Calculated properties

When a neutral As-on-P antisite in In4AlGaP4As2 (space group P2) (24-atom cell, from the pure elements) is calculated with DFT-PBE (remark: doubtful: it includes the strain energy of another functional's geometry), the formation energy is 0.2 eV.

We ran DFT-PBE on a neutral Hf vacancy in AlB2-type HfB2 (space group P6/mmm) (24-atom cell, Hf-rich) (remark: doubtful: it includes the strain energy of another functional's geometry) and found that its formation energy is 5.3 eV.

When the neutral point defect Se_{W} in a sheet of WSe2 (36-atom supercell, W-rich conditions) is calculated with PET-OMat-S (machine-learned potential), the formation energy is 5.1 eV.

When the neutral point defect V_{W} in MoWN2 (space group No. 187) (relative to the pure elements, supercell of 36 atoms) is calculated with MACE-MPA-0 (machine-learned potential), the formation energy is 0.1 eV.

We ran DFT-PBEsol on the neutral point defect V_{Nb} (site 2 of 2) in NbSiC2 (space group No. 156) (relative to the pure elements, supercell of 32 atoms) and found that its formation energy is 4.2 eV.

When the neutral point defect V_{Se} in a sheet of HfSeTe (relative to the pure elements, supercell of 36 atoms) is calculated with PET-MAD-S 1.6 (machine-learned potential), the formation energy is 3.4 eV.

We ran SevenNet-l3i5 (machine-learned potential) on a neutral C vacancy in rock-salt NbC (space group Fm-3m) (54-atom cell, C-rich) and found that its formation energy is 0.1 eV.

When the neutral point defect In_{Ga} in GaIn3TeSe3 (space group No. 156) (relative to the pure elements, supercell of 32 atoms) is calculated with PET-OMat-S+D3(BJ) (machine-learned potential), the formation energy is 0.2 eV.

When the neutral point defect V_{Li} in CrLiO2 (space group No. 12) (relative to the pure elements, supercell of 32 atoms) is calculated with DFT-PBE, the formation energy is 2.7 eV.

When the neutral point defect V_{Al} in C16 CuAl2 (24-atom supercell, Al-rich conditions) is calculated with DFT-PBE, the formation energy is 1.3 eV.

We ran DFT-PBEsol on the neutral point defect V_{Cr} (site 3 of 3) in Cr2S3 (space group No. 148) (30-atom supercell, Cr-rich conditions) and found that its formation energy is 3.0 eV.

When the neutral point defect V_{Si} (next to 1 Ge and 3 Si) in Si4Ge3Sn (space group No. 156) (relative to the pure elements, supercell of 32 atoms) is calculated with DFT-r2SCAN, the formation energy is 1.0 eV.

We ran DFT-PBE on the neutral point defect Vac_{Nb} (site 1 of 2) in VNb2N3 (space group No. 31) (relative to the pure elements, supercell of 24 atoms) and found that its formation energy is 4.4 eV.

When the neutral point defect V_{Mo} (site 1 of 4) in Mo4S5Te3 (space group No. 156) (relative to the pure elements, supercell of 36 atoms) is calculated with DFT (LDA) (remark: doubtful: it includes the strain energy of another functional's geometry), the formation energy is 4.1 eV.

When the neutral point defect Mg_{Au} in AgAuMg6 (space group No. 123) (relative to the pure elements, supercell of 32 atoms) is calculated with DFT-PBEsol, the formation energy is 1.7 eV.

When the neutral point defect V_{Ge} (site 2 of 3) in Ge5Si9 (space group No. 5) (28-atom supercell, Si-rich conditions) is calculated with SevenNet-0 (machine-learned potential), the formation energy is 2.4 eV.